compound; space group; system; functional; remark; result
gas-phase ligand-exchange reaction BH2CH3 + SiH4 → BH3 + SiH3CH3; -; -; CCSD(T)//ωB97X-D3(BJ); not checked against measurements; Δ‡H at 298 K (singlet PES, referenced to separated reactants) 75.9 kJ/mol
amorphous In-Ga-Zn oxide (In:Ga:Zn = 2:1:3); -; "O atom (of a hydroxyl; neighbours Ga at 1.91 Å (which has 4 O), Zn at 2.23 Å (5 O), In at 2.30 Å (6 O); H at 1.012 Å; 1.01 Å from the defect) at interstitial H (charge +1; as a hydroxyl; nearest metals Ga at 2.2 Å, Zn at 2.4 Å, Zn at 2.6 Å, Ga at 2.9 Å and In at 2.9 Å), 1 eV broadening, energy scale calibrated to ZnO's measured peak"; LAK with a full core hole on r2SCAN geometries; "such values missed their lab check; a learned potential made the glass"; "X-ray absorption onset E_onset at the O K edge (0.25 Mb criterion) 533.63 eV; O K-edge XAS centroid (528–548 eV) 539.54 eV; energy of the 1st of 3 peaks in the oxygen K-edge X-ray absorption spectrum 536.6 eV; O K-edge photoabsorption peak location (no. 2 of 3) 539.2 eV; energy position of peak 3 of 3 in the O K-edge absorption spectrum 545.6 eV"
diffusion of the pair of substitutional O and a vacancy on N sites along the Σ5 (310)[001] symmetric tilt grain boundary in rock-salt TiN; -; -; RPBE; not checked against measurements; E_seg relative to the same defect in bulk TiN (negative = bound) -0.90 eV
trigonal Al3Cu2; #164; free-standing wire, 0.48 nm across and running along [10-10],, 9 atoms per unit cell, composition Al5Cu4; r²SCAN; partly reconstructed from the ideal cut; DOS at EF 0.265 states/(eV atom)
amorphous Ga2O3; -; O atom (bonded to 3 Ga at 1.82 to 1.93 Å) (the highest in coupling of 3 such), defect-free, quenched sample 5; LAK on r2SCAN geometries; "such values missed their lab check; a learned potential made the glass"; ¹⁷O quadrupolar coupling constant C_Q 5.78 MHz
amorphous Al2O3/amorphous In3GaZn2O8 heterostructure; -; "O atom (bonded to 1 Ga at 1.84 Å and 2 In at 2.15 to 2.18 Å; 5.1 Å from the defect's centre; 1.3 Å into the amorphous In3GaZn2O8 from the interface) at an O vacancy (charge 0; 1.1 Å into the amorphous In3GaZn2O8 from the interface) in a stack"; HSE06 ΔSCF; "atoms' shifts narrowly missed their lab check; one small model of the interface; includes a wider rearrangement of the stack; atoms move off their sites"; O 1s BE shift vs. the same atom without the defect -0.05 eV
reaction AlH(CH3)2* → AlH(CH3)* + CH3* on Al/Ni-terminated NiAl(110) precovered with 3.0 (EtCp) per nm²; -; 1.64 nm² surface supercell; harmonic transition-state theory on optB88-vdW//rev-vdW-DF2; "the same calculation in rev-vdW-DF2 missed its lab check on clean surfaces' barriers; the saddle has no imaginary mode on a rigid slab"; "log10 kf(200 °C) in s⁻¹ 6.6; log10 kf(300 °C) in s⁻¹ 7.7; log10 kf(400 °C) in s⁻¹ 8.4"
β-ZrF4 (-111) surface; -; ligand transfer F* + SOCl2 → Cl* + SOFCl, which hands Cl to a top Zr atom (originally bonded to 6 F), surface unit cell of 1.80 nm²; r2SCAN+rVV10; "this method missed its lab check on barriers; includes a rearrangement after desorption; the barrier may be largely the molecule's release from another site"; highest overall barrier between any state and a later state, with the desorption step counted 1.42 eV